First-principles data

reaction Al(C2H5)2(EtCp)* → Al(C2H5)(EtCp)* + C2H5* on Al/Co-terminated CoAl(110) by harmonic transition-state theory on rev-vdW-DF2 (remark: this method missed its lab check on barriers; an adsorbate's ring lies on the surface, and has nearly left its metal) → log10(k_1/s⁻¹), forward step, T = 200 °C 12.5, log10(k_1/s⁻¹), forward step, T = 300 °C 12.5, log10(k_1/s⁻¹), forward step, T = 400 °C 12.5
MgO in Fm-3m, Be on Mg's site, neutral, Be relaxed off the site by HSE06 (partly with r2SCAN force constants) + T-matrix (remark: not checked against measurements) → lowest resonant phonon-scattering frequency, sharp or broad, from the scattering phase shifts 14 THz
clean Si(100)-p(2×2) with buckled dimers, I atom (bonded to Ti, and to Si of the surface; one of 3 alike) of intact adsorbed TiI4, adsorbed at an areal density of 0.85/nm² by PBEsol ΔSCF on r2SCAN+rVV10 geometries (remark: its lab check passed, but had no case like this; at best metastable, as a reacted form is lower; less sure, as electrons probably drifted into a level that the hole pulls down) → I 3d5/2 binding energy (referenced to the vacuum level of the adsorbate-free surface, calibrated to one measured line) 625.11 eV
monoclinic ZrO₂ in P2₁/c, Hf incorporated on the Zr sublattice paired with La incorporated on the Zr sublattice, charge 0, spin 1/2, about C1 symmetry, nucleus: Zr with 7 O at 2.01 to 2.35 Å, 2.12 Å from the atom with the most spin by r2SCAN on HSE06 geometries (remark: a lower, rearranged state exists; the isotropic part lacks core polarization; in a test radical the isotropic part was over 25% off the all-electron value) → ⁹¹Zr dipolar hyperfine term T (A∥ = a_iso + 2T) -1.04 MHz
oxygen vacancy (V_O) in the vicinity of the HfO₂/GaAs(110) interface, located 2.0 Å into the amorphous HfO₂ film from interface 1, the upper (110) GaAs surface, bonded to 3 Hf atoms by HSE06 hybrid DFT (remark: one site in one model; shallow levels aren't counted; a lower structure may be missing) → preferred charge state in the p-type limit (Fermi level at the GaAs VBM) 2 e, equilibrium charge state with E_F at the conduction band edge of GaAs -2 e
bare β-Si3N4(0001), surface Si atom (bonded to 3 N, and to O of the adsorbate; 0.2 Å below the adsorbate-free surface's top heavy atom; one of 2 alike) beside reacted H2O2 (split into 2 × OH (on Si)), coverage 0.67 per nm² by r2SCAN ΔSCF on r2SCAN+rVV10 geometries (remark: its lab check passed, but had no case like this; the surface is metastable, as it has a lower form; other products may be lower) → Si 2p3/2 binding energy (referenced to the vacuum level of the adsorbate-free surface, calibrated to one measured line) 106.47 eV, Si 2p3/2 relative binding energy (substrate line set to zero) -0.34 eV, initial-state part of BE(Si 2p3/2) − BE(substrate Si 2p3/2) -0.08 eV, relaxation contribution to the Si 2p3/2 chemical shift with respect to the substrate peak -0.26 eV
Cu in Fm3̄m, ordered alloy formed by replacing 1 out of every 16 Cu atoms with Ru, charge-neutral Cu₁₅Ru supercell (Im-3m) under uniaxial tensile stress along [110] by r2SCAN meta-GGA (remark: run without spin, though a magnetic state lies lower at the highest stress) → elastic strain energy per atom under a tensile strain of 10% 27.0 meV atom⁻¹
third transition state in the aqueous cleavage of the Si-N bond of Si(OSiH3)(NH2)2-NHSiH3 (a cluster model of silicon oxynitride) by F⁻ with NH4⁺, 3 further explicit waters, etchant at 1 mol/L, its parts already together, associative path; at this point: Si-N breaks by ωB97M-V/SMD//B3LYP-D4 → Wiberg index of the scissile Si–N bond to the leaving group 0.18, IAO charge on the central Si atom 1.85 e, IAO atomic charge on the departing N atom -0.99 e
bare TiN(100), surface N atom (bonded to 5 Ti, and to Ti of the adsorbate; level with the adsorbate-free surface's top heavy atom) beside intact adsorbed TiF4, coverage 0.86 per nm² by PBEsol ΔSCF on r2SCAN+rVV10 geometries (remark: its lab check passed, but had no case like this) → N 1s BE (vs. E_F, one-point calibration to experiment) 397.84 eV, N 1s relative binding energy (substrate line set to zero) 0.40 eV
zinc-blende InP in F-43m, P on In's site next to Si on In's site, charge +1, atom: P with 3 P at 2.24 to 2.27 Å, part of the defect by HSE06 ΔSCF on r2SCAN geometries (remark: such values missed their lab check, which had only other elements; one k-point can split like atoms by about 0.3 eV) → binding-energy shift of the P 2p photoemission peak from its position in the defect-free material 1.90 eV
amorphous Ga-Zn-O with Ga:Zn = 2:1, O atom (bonded to 2 Ga and 2 Zn; to 2 Ga and 1 Zn without the defect; 2.59 Å from the defect) at an O vacancy (charge 0; the missing O was bonded to 2 Ga and 1 Zn; nearest metals Ga at 1.4 Å, Ga at 1.6 Å, Zn at 2.4 Å, Ga at 3.1 Å and Ga at 3.3 Å) by LAK on r2SCAN geometries (remark: such values missed their lab check; a learned potential made the glass) → nuclear quadrupole coupling constant C_Q of ¹⁷O -3.87 MHz
amorphous In-Zn-O with In:Zn = 1:3, O atom (bonded to 1 In and 3 Zn; 3.48 Å from the defect) at an O vacancy with one H 3.0 Å away (charge -1; as H on metal; the missing O was bonded to 1 In and 3 Zn; the metals nearest to the vacant site are Zn at 1.4 Å, Zn at 1.5 Å, In at 2.1 Å, Zn at 2.5 Å and Zn at 3.2 Å) by LAK on r2SCAN geometries (remark: such values missed their lab check; a learned potential made the glass; it may ionize in a larger cell; metals trap two of the electrons, and in HSE06 such forms are almost never as stable as charge +1) → nuclear quadrupole coupling constant C_Q of ¹⁷O -2.23 MHz